Relaxed structures from a DFT study of Sc on Zr's site at the prismatic ⟨a⟩ edge dislocation in Zr (P63/mmc)

They can include metastable forms and reference structures, such as a clean host or a free molecule. Learned potentials proposed many of the starting structures, and made any amorphous part.

The defect in the dipole's cell (ScZr647), relaxed in PBEsol with the first 424 atoms held:
648
Lattice="42.8226 0 0 1.4974 33.2304 0 0 0 10.2462" pbc="T T T"
Zr 19.105 1.843 0.001
Zr 42.098 1.768 0.001
Zr 2.595 1.905 0.001
Zr 5.899 1.98 0.001
Zr 9.207 1.999 0
Zr 12.515 1.992 0
Zr 15.815 1.95 0.001
Zr 40.414 4.427 0.001
Zr 20.778 4.509 0.001
Zr 0.894 4.551 0.001
Zr 17.471 4.646 0.001
Zr 4.231 4.682 0.001
Zr 7.544 4.727 0
Zr 10.853 4.735 0
Zr 14.162 4.714 0.001
Zr 35.45 7.041 0.002
Zr 25.745 7.098 0.002
Zr 38.702 7.116 0.001
Zr 22.488 7.199 0.002
Zr 41.988 7.227 0.001
Zr 19.185 7.325 0.002
Zr 2.51 7.369 0
Zr 5.886 7.537 -0.001
Zr 15.815 7.493 0.002
Zr 9.193 7.571 0
Zr 12.492 7.559 0
Zr 27.467 9.833 0.002
Zr 30.615 9.784 0.002
Zr 33.768 9.786 0.002
Zr 36.917 9.84 0.002
Zr 24.33 9.92 0.002
Zr 40.05 9.937 0.001
Zr 21.213 10.041 0.002
Zr 43.151 10.082 0
Zr 18.153 10.219 0.001
Zr 3.355 10.304 0
Zr 6.324 10.525 0
Zr 15.158 10.459 0
Zr 9.267 10.57 -0.001
Zr 12.204 10.558 0.001
Zr 29.077 12.608 0.002
Zr 32.178 12.577 0.002
Zr 35.278 12.61 0.002
Zr 25.98 12.685 0.002
Zr 38.373 12.695 0.002
Zr 22.896 12.801 0.002
Zr 41.447 12.831 0.001
Zr 1.659 13.036 0
Zr 19.847 12.976 0.001
Zr 4.687 13.236 0
Zr 16.818 13.181 0.001
Zr 7.727 13.33 0
Zr 10.751 13.344 0
Zr 13.777 13.309 0.001
Zr 30.638 15.406 0.002
Zr 33.693 15.406 0.002
Zr 27.572 15.465 0.002
Zr 36.757 15.468 0.002
Zr 24.507 15.57 0.001
Zr 39.818 15.588 0.002
Zr 21.46 15.733 0.001
Zr 42.86 15.772 0.001
Zr 18.414 15.911 0.001
Zr 3.085 15.954 0
Zr 15.351 16.044 0
Zr 6.154 16.076 0
Zr 9.221 16.135 0
Zr 12.281 16.124 0
Zr 23.054 18.491 0.001
Zr 41.251 18.511 0.001
Zr 1.485 18.677 0.001
Zr 19.999 18.65 0.001
Zr 4.565 18.797 0
Zr 16.923 18.771 0
Zr 7.654 18.88 0
Zr 10.747 18.906 0
Zr 13.839 18.861 0
Zr 42.685 21.39 0.002
Zr 2.952 21.513 0.001
Zr 18.519 21.497 0
Zr 6.061 21.604 0
Zr 12.302 21.647 0
Zr 15.416 21.59 0
Zr 9.18 21.653 0
Zr 1.312 24.213 0.001
Zr 20.145 24.205 0
Zr 4.434 24.31 0.001
Zr 17.028 24.303 0
Zr 7.579 24.374 0
Zr 10.735 24.395 0
Zr 13.888 24.37 0
Zr 2.624 26.989 0.001
Zr 18.805 26.991 0
Zr 5.873 27.066 0.001
Zr 9.109 27.109 0
Zr 12.341 27.111 0
Zr 15.57 27.069 0
Zr 4.163 29.723 0.001
Zr 17.263 29.738 0
Zr 7.441 29.791 0
Zr 10.717 29.817 0
Zr 13.992 29.8 0
Zr 2.478 32.367 0.001
Zr 18.929 32.405 0.001
Zr 5.774 32.464 0.001
Zr 9.064 32.509 0
Zr 12.359 32.514 0
Zr 15.648 32.483 0.001
Zr 0.959 1.019 2.562
Zr 17.437 1.04 2.562
Zr 4.252 1.104 2.562
Zr 7.548 1.144 2.562
Zr 10.858 1.146 2.562
Zr 14.158 1.115 2.562
Zr 42.074 3.641 2.563
Zr 19.111 3.702 2.562
Zr 2.565 3.772 2.562
Zr 5.868 3.815 2.562
Zr 9.192 3.811 2.562
Zr 12.52 3.81 2.562
Zr 15.829 3.793 2.562
Zr 24.126 6.227 2.563
Zr 37.06 6.177 2.563
Zr 20.871 6.325 2.563
Zr 40.314 6.259 2.563
Zr 0.78 6.364 2.562
Zr 4.149 6.444 2.561
Zr 7.514 6.436 2.561
Zr 10.855 6.436 2.562
Zr 14.204 6.439 2.563
Zr 17.565 6.43 2.563
Zr 32.183 8.837 2.564
Zr 25.886 8.916 2.563
Zr 29.029 8.854 2.564
Zr 35.339 8.866 2.564
Zr 38.481 8.937 2.563
Zr 22.765 9.011 2.563
Zr 41.598 9.038 2.562
Zr 19.672 9.122 2.563
Zr 1.852 9.156 2.561
Zr 7.788 9.242 2.561
Zr 10.742 9.245 2.56
Zr 13.693 9.245 2.559
Zr 4.849 9.253 2.56
Zr 16.643 9.253 2.563
Zr 27.494 11.63 2.563
Zr 30.61 11.58 2.564
Zr 33.733 11.583 2.563
Zr 36.851 11.641 2.563
Zr 24.39 11.719 2.563
Zr 39.957 11.738 2.563
Zr 21.299 11.835 2.563
Zr 43.042 11.869 2.562
Zr 3.256 12.031 2.561
Zr 18.245 11.991 2.562
Zr 6.252 12.135 2.561
Zr 9.245 12.12 2.561
Zr 12.247 12.128 2.562
Zr 15.234 12.129 2.562
Zr 32.161 14.324 2.564
Zr 25.983 14.445 2.563
Zr 29.068 14.361 2.563
Zr 35.254 14.362 2.564
Zr 38.341 14.453 2.564
Zr 22.905 14.56 2.562
Zr 41.419 14.58 2.563
Zr 19.847 14.716 2.562
Zr 1.649 14.751 2.562
Zr 4.686 14.91 2.562
Zr 16.806 14.877 2.562
Zr 7.721 14.977 2.562
Zr 10.741 14.984 2.562
Zr 13.764 14.97 2.562
Zr 24.488 17.296 2.563
Zr 39.817 17.304 2.563
Zr 21.44 17.472 2.562
Zr 42.862 17.494 2.562
Zr 18.396 17.64 2.562
Zr 3.083 17.668 2.562
Zr 6.146 17.778 2.561
Zr 9.209 17.829 2.561
Zr 12.265 17.821 2.561
Zr 15.333 17.754 2.562
Zr 1.455 20.429 2.563
Zr 20.008 20.408 2.561
Zr 16.929 20.532 2.562
Zr 4.534 20.555 2.562
Zr 7.631 20.631 2.562
Zr 13.832 20.615 2.561
Zr 10.731 20.654 2.562
Zr 2.863 23.314 2.562
Zr 18.584 23.295 2.561
Zr 6 23.404 2.562
Zr 12.303 23.443 2.561
Zr 15.45 23.387 2.561
Zr 9.15 23.45 2.561
Zr 4.234 26.131 2.562
Zr 17.187 26.119 2.561
Zr 7.483 26.199 2.562
Zr 10.718 26.221 2.562
Zr 13.95 26.192 2.561
Zr 2.528 28.824 2.562
Zr 18.88 28.819 2.561
Zr 5.808 28.908 2.562
Zr 15.611 28.906 2.561
Zr 9.079 28.956 2.562
Zr 12.346 28.957 2.561
Zr 4.143 31.59 2.562
Zr 17.265 31.596 2.562
Zr 7.425 31.656 2.562
Zr 10.708 31.683 2.562
Zr 13.991 31.662 2.562
Zr 19.105 1.843 5.124
Zr 42.098 1.768 5.124
Zr 2.595 1.905 5.124
Zr 5.899 1.98 5.124
Zr 9.207 1.999 5.123
Zr 12.515 1.992 5.123
Zr 15.815 1.95 5.124
Zr 40.414 4.427 5.124
Zr 20.778 4.509 5.124
Zr 0.894 4.551 5.124
Zr 17.471 4.646 5.124
Zr 4.231 4.682 5.124
Zr 7.544 4.728 5.123
Zr 10.853 4.735 5.123
Zr 14.162 4.714 5.124
Zr 35.45 7.041 5.125
Zr 25.745 7.098 5.125
Zr 38.702 7.116 5.125
Zr 22.489 7.199 5.125
Zr 41.988 7.227 5.124
Zr 19.185 7.325 5.125
Zr 2.51 7.369 5.123
Zr 5.886 7.537 5.122
Zr 15.815 7.493 5.125
Zr 9.193 7.571 5.123
Zr 12.492 7.559 5.123
Zr 27.467 9.833 5.125
Zr 30.615 9.784 5.125
Zr 33.768 9.786 5.125
Zr 36.917 9.84 5.125
Zr 24.33 9.92 5.125
Zr 40.05 9.937 5.124
Zr 21.213 10.041 5.125
Zr 43.151 10.082 5.123
Zr 18.153 10.219 5.124
Zr 3.355 10.304 5.123
Zr 6.324 10.525 5.123
Zr 15.158 10.459 5.123
Zr 9.267 10.57 5.123
Zr 12.204 10.558 5.124
Zr 29.077 12.608 5.125
Zr 32.178 12.577 5.125
Zr 35.278 12.609 5.125
Zr 25.98 12.685 5.125
Zr 38.373 12.694 5.125
Zr 22.896 12.801 5.125
Zr 41.447 12.831 5.124
Zr 1.659 13.036 5.123
Zr 19.847 12.975 5.125
Zr 4.687 13.236 5.123
Zr 16.818 13.181 5.124
Zr 7.727 13.33 5.123
Zr 10.75 13.344 5.123
Zr 13.776 13.309 5.124
Zr 30.638 15.406 5.125
Zr 33.693 15.406 5.125
Zr 27.572 15.465 5.125
Zr 36.757 15.468 5.125
Zr 24.507 15.57 5.124
Zr 39.818 15.588 5.125
Zr 21.46 15.733 5.124
Zr 42.86 15.772 5.124
Zr 18.414 15.911 5.124
Zr 3.085 15.954 5.123
Zr 15.351 16.044 5.124
Zr 6.154 16.076 5.123
Zr 9.221 16.135 5.123
Zr 12.281 16.124 5.123
Zr 23.054 18.491 5.124
Zr 41.251 18.511 5.124
Zr 1.485 18.677 5.124
Zr 19.999 18.65 5.124
Zr 4.565 18.797 5.123
Zr 16.923 18.771 5.124
Zr 7.654 18.88 5.123
Zr 10.747 18.906 5.123
Zr 13.839 18.861 5.123
Zr 42.685 21.39 5.125
Zr 2.952 21.513 5.124
Zr 18.519 21.497 5.123
Zr 6.061 21.604 5.123
Zr 12.302 21.647 5.123
Zr 15.416 21.59 5.123
Zr 9.18 21.653 5.123
Zr 1.312 24.213 5.125
Zr 20.145 24.205 5.123
Zr 4.434 24.31 5.124
Zr 17.028 24.303 5.123
Zr 7.579 24.374 5.123
Zr 10.735 24.395 5.123
Zr 13.888 24.37 5.123
Zr 2.624 26.989 5.124
Zr 18.805 26.991 5.123
Zr 5.873 27.066 5.124
Zr 9.109 27.109 5.123
Zr 12.341 27.111 5.123
Zr 15.57 27.069 5.123
Zr 4.163 29.723 5.124
Zr 17.263 29.738 5.123
Zr 7.441 29.791 5.123
Zr 10.717 29.817 5.123
Zr 13.992 29.8 5.123
Zr 2.478 32.367 5.124
Zr 18.929 32.405 5.124
Zr 5.774 32.464 5.124
Zr 9.064 32.509 5.124
Zr 12.359 32.514 5.123
Zr 15.648 32.483 5.124
Zr 0.959 1.019 7.685
Zr 17.437 1.04 7.685
Zr 4.252 1.104 7.685
Zr 7.547 1.144 7.685
Zr 10.857 1.146 7.685
Zr 14.158 1.115 7.685
Zr 42.074 3.641 7.686
Zr 19.111 3.702 7.685
Zr 2.565 3.772 7.686
Zr 5.868 3.815 7.685
Zr 9.192 3.811 7.685
Zr 12.52 3.81 7.685
Zr 15.829 3.793 7.685
Zr 24.126 6.227 7.686
Zr 37.06 6.177 7.686
Zr 20.871 6.325 7.686
Zr 40.314 6.259 7.686
Zr 0.78 6.364 7.685
Zr 4.149 6.444 7.684
Zr 7.513 6.436 7.684
Zr 10.855 6.436 7.685
Zr 14.203 6.439 7.686
Zr 17.565 6.43 7.686
Zr 32.183 8.837 7.687
Zr 25.886 8.916 7.686
Zr 29.029 8.854 7.687
Zr 35.339 8.866 7.687
Zr 38.481 8.937 7.686
Zr 22.765 9.011 7.686
Zr 41.598 9.038 7.685
Zr 19.672 9.122 7.686
Zr 1.852 9.156 7.684
Zr 7.788 9.242 7.684
Zr 10.742 9.245 7.683
Zr 13.693 9.245 7.682
Zr 4.849 9.253 7.683
Zr 16.643 9.253 7.686
Zr 27.495 11.63 7.686
Zr 30.61 11.58 7.687
Zr 33.733 11.583 7.687
Zr 36.851 11.641 7.686
Zr 24.39 11.719 7.686
Zr 39.957 11.738 7.686
Zr 21.299 11.835 7.686
Zr 43.042 11.869 7.685
Zr 3.256 12.031 7.684
Zr 18.245 11.991 7.685
Zr 6.252 12.135 7.684
Zr 9.245 12.12 7.684
Zr 12.247 12.129 7.685
Zr 15.234 12.129 7.685
Zr 32.161 14.324 7.687
Zr 25.983 14.445 7.686
Zr 29.068 14.36 7.687
Zr 35.254 14.362 7.687
Zr 38.341 14.453 7.687
Zr 22.905 14.56 7.686
Zr 41.419 14.58 7.686
Zr 19.847 14.716 7.685
Zr 1.649 14.751 7.685
Zr 4.686 14.91 7.685
Zr 16.806 14.877 7.685
Zr 7.721 14.977 7.685
Zr 10.741 14.984 7.685
Zr 13.764 14.969 7.685
Zr 24.488 17.296 7.686
Zr 39.817 17.304 7.686
Zr 21.44 17.472 7.685
Zr 42.862 17.494 7.685
Zr 18.396 17.64 7.685
Zr 3.083 17.668 7.685
Zr 6.146 17.778 7.684
Zr 9.209 17.829 7.684
Zr 12.265 17.821 7.684
Zr 15.333 17.754 7.685
Zr 1.455 20.429 7.686
Zr 20.008 20.408 7.684
Zr 16.929 20.532 7.684
Zr 4.534 20.555 7.685
Zr 7.631 20.631 7.685
Zr 13.832 20.615 7.684
Zr 10.731 20.654 7.685
Zr 2.863 23.314 7.685
Zr 18.584 23.295 7.684
Zr 6 23.404 7.685
Zr 12.303 23.443 7.684
Zr 15.45 23.387 7.684
Zr 9.15 23.45 7.684
Zr 4.234 26.131 7.685
Zr 17.187 26.119 7.684
Zr 7.483 26.199 7.685
Zr 10.719 26.221 7.684
Zr 13.95 26.192 7.684
Zr 2.528 28.824 7.685
Zr 18.88 28.819 7.685
Zr 5.808 28.908 7.685
Zr 15.611 28.906 7.684
Zr 9.079 28.956 7.684
Zr 12.346 28.957 7.685
Zr 4.143 31.59 7.685
Zr 17.265 31.596 7.685
Zr 7.425 31.656 7.685
Zr 10.708 31.683 7.685
Zr 13.991 31.662 7.685
Zr 25.672 1.624 0.001
Zr 28.946 1.571 0
Zr 32.231 1.557 0.001
Zr 35.514 1.585 0.001
Zr 22.397 1.717 0.001
Zr 38.796 1.657 0.001
Zr 27.324 4.316 0.002
Zr 30.59 4.275 0.002
Zr 33.858 4.283 0.002
Zr 37.13 4.336 0.001
Zr 24.057 4.397 0.001
Zr 28.98 7.033 0.002
Zr 32.212 7.012 0.002
Zr 32.156 18.246 0.001
Zr 26.093 18.335 0.001
Zr 29.135 18.255 0.001
Zr 35.175 18.258 0.002
Zr 38.214 18.342 0.001
Zr 27.659 21.091 0.001
Zr 30.647 21.103 0
Zr 33.648 21.109 0.001
Zr 36.638 21.098 0.001
Zr 24.653 21.218 0.001
Zr 39.639 21.226 0.002
Zr 21.606 21.376 0
Zr 26.248 23.966 0.001
Zr 29.19 23.981 0.003
Zr 32.144 23.992 0.006
Zr 35.1 23.988 0.004
Zr 38.038 23.976 0.003
Zr 23.23 24.093 0
Zr 41.048 24.1 0.002
Zr 28.746 26.791 0.001
Zr 35.437 26.795 0.003
Zr 38.812 26.79 0.001
Zr 22.064 26.893 0.001
Zr 42.166 26.888 0.002
Zr 27.117 29.428 0.001
Zr 30.423 29.427 0.007
Zr 33.756 29.427 0.008
Zr 37.072 29.417 0.001
Zr 23.829 29.512 0.001
Zr 40.377 29.479 0.001
Zr 20.539 29.639 0
Zr 43.693 29.614 0.001
Zr 28.788 32.112 0.002
Zr 35.39 32.096 0.001
Zr 38.686 32.139 0.001
Zr 25.504 32.176 0.001
Zr 41.983 32.233 0.001
Zr 22.218 32.286 0.001
Zr 27.29 0.745 2.562
Zr 30.581 0.724 2.563
Zr 33.877 0.732 2.562
Zr 24.011 0.811 2.562
Zr 37.165 0.781 2.563
Zr 20.722 0.928 2.562
Zr 40.465 0.886 2.562
Zr 28.944 3.43 2.563
Zr 32.22 3.42 2.563
Zr 25.673 3.482 2.563
Zr 35.497 3.45 2.563
Zr 38.777 3.525 2.562
Zr 22.399 3.577 2.563
Zr 30.589 6.12 2.564
Zr 33.822 6.129 2.563
Zr 27.359 6.155 2.563
Zr 30.622 17.101 2.563
Zr 33.682 17.1 2.563
Zr 27.553 17.173 2.563
Zr 36.751 17.172 2.563
Zr 29.122 19.911 2.562
Zr 32.146 19.884 2.563
Zr 35.171 19.908 2.563
Zr 26.081 20.025 2.562
Zr 38.212 20.021 2.563
Zr 23.053 20.226 2.561
Zr 41.238 20.235 2.563
Zr 27.728 22.746 2.563
Zr 30.679 22.661 2.562
Zr 33.619 22.659 2.563
Zr 36.565 22.728 2.563
Zr 24.742 22.983 2.562
Zr 39.54 22.974 2.564
Zr 21.694 23.168 2.561
Zr 42.578 23.182 2.563
Zr 27.125 25.72 2.561
Zr 30.436 25.654 2.564
Zr 33.761 25.653 2.564
Zr 37.068 25.71 2.564
Zr 23.758 25.888 2.561
Zr 40.449 25.894 2.564
Zr 20.449 26.015 2.561
Zr 43.781 26.028 2.563
Zr 28.783 28.508 2.562
Sc 32.089 28.489 2.563
Zr 35.398 28.506 2.563
Zr 25.472 28.57 2.562
Zr 38.716 28.563 2.563
Zr 22.161 28.706 2.562
Zr 42.052 28.707 2.562
Zr 30.432 31.249 2.563
Zr 33.733 31.249 2.563
Zr 27.131 31.269 2.563
Zr 37.04 31.258 2.562
Zr 40.348 31.348 2.562
Zr 23.836 31.371 2.562
Zr 20.542 31.497 2.562
Zr 43.669 31.487 2.562
Zr 25.672 1.624 5.125
Zr 28.947 1.57 5.126
Zr 32.232 1.557 5.125
Zr 35.514 1.585 5.125
Zr 22.397 1.717 5.124
Zr 38.796 1.657 5.124
Zr 27.324 4.316 5.125
Zr 30.59 4.275 5.125
Zr 33.858 4.283 5.125
Zr 37.13 4.336 5.125
Zr 24.057 4.397 5.125
Zr 28.98 7.032 5.125
Zr 32.212 7.012 5.125
Zr 32.156 18.246 5.125
Zr 26.093 18.335 5.125
Zr 29.135 18.255 5.124
Zr 35.175 18.258 5.125
Zr 38.214 18.342 5.125
Zr 27.659 21.091 5.125
Zr 30.647 21.102 5.124
Zr 33.648 21.109 5.125
Zr 36.638 21.099 5.125
Zr 24.653 21.219 5.124
Zr 39.639 21.226 5.125
Zr 21.606 21.376 5.123
Zr 26.248 23.967 5.124
Zr 29.19 23.98 5.127
Zr 32.144 23.992 5.12
Zr 35.1 23.988 5.125
Zr 38.038 23.977 5.126
Zr 23.23 24.093 5.124
Zr 41.048 24.1 5.126
Zr 25.378 26.791 5.125
Zr 28.746 26.791 5.122
Zr 32.094 26.787 5.136
Zr 35.438 26.796 5.125
Zr 38.813 26.79 5.127
Zr 22.064 26.893 5.123
Zr 42.166 26.888 5.125
Zr 27.117 29.428 5.125
Zr 30.421 29.427 5.119
Zr 33.759 29.426 5.119
Zr 37.072 29.417 5.124
Zr 23.829 29.512 5.124
Zr 40.376 29.478 5.124
Zr 20.538 29.639 5.124
Zr 43.693 29.614 5.124
Zr 28.787 32.113 5.124
Zr 32.087 32.09 5.128
Zr 35.391 32.096 5.124
Zr 38.686 32.139 5.124
Zr 25.504 32.176 5.124
Zr 41.983 32.233 5.124
Zr 22.218 32.286 5.124
Zr 27.296 0.737 7.686
Zr 30.582 0.717 7.686
Zr 33.872 0.725 7.686
Zr 24.012 0.81 7.685
Zr 37.164 0.779 7.686
Zr 20.723 0.927 7.685
Zr 40.465 0.886 7.686
Zr 28.944 3.428 7.686
Zr 32.22 3.418 7.686
Zr 35.495 3.449 7.686
Zr 25.675 3.48 7.686
Zr 38.776 3.525 7.686
Zr 22.4 3.576 7.686
Zr 30.589 6.12 7.687
Zr 33.822 6.128 7.686
Zr 27.359 6.154 7.686
Zr 30.621 17.1 7.686
Zr 33.682 17.1 7.686
Zr 27.553 17.172 7.686
Zr 36.751 17.172 7.686
Zr 29.122 19.91 7.686
Zr 32.146 19.885 7.686
Zr 35.171 19.907 7.686
Zr 26.08 20.025 7.685
Zr 38.212 20.022 7.686
Zr 23.052 20.226 7.684
Zr 41.238 20.235 7.686
Zr 27.73 22.745 7.686
Zr 30.681 22.663 7.685
Zr 33.617 22.66 7.687
Zr 36.563 22.727 7.686
Zr 24.743 22.982 7.685
Zr 39.539 22.973 7.687
Zr 21.694 23.168 7.684
Zr 42.577 23.181 7.686
Zr 27.132 25.718 7.685
Zr 30.451 25.656 7.686
Zr 33.748 25.653 7.686
Zr 37.063 25.71 7.687
Zr 23.758 25.888 7.684
Zr 40.448 25.894 7.687
Zr 20.449 26.015 7.684
Zr 43.78 26.028 7.686
Zr 28.792 28.505 7.686
Zr 32.091 28.488 7.685
Zr 35.388 28.504 7.687
Zr 25.475 28.57 7.686
Zr 38.712 28.564 7.686
Zr 22.162 28.706 7.685
Zr 42.051 28.707 7.685
Zr 30.429 31.225 7.686
Zr 33.735 31.223 7.686
Zr 27.132 31.269 7.686
Zr 37.039 31.257 7.686
Zr 40.347 31.347 7.686
Zr 23.838 31.371 7.686
Zr 20.543 31.497 7.685
Zr 43.669 31.486 7.685
Zr 25.378 26.791 10.245
Zr 32.094 26.788 10.237
Zr 32.085 32.092 10.245
